Simulation summary

* (3-aminopropyl)triethoxysilane adsorbed on amorphous SiO2 with 2.1 OSiMe3 and 2.1 OH per nm², coverage 0.69 per nm², intact: HSE06-D3//r²SCAN+rVV10 (remark: not checked against measurements; distant slab atoms move, so it may depend on the cell's size; one small patch, and a learned potential made the glass; the surface is metastable, as it has a lower form) adsorption energy, defined as E(adsorbate/surface) − E(surface) − E(free adsorbate) -1.28 eV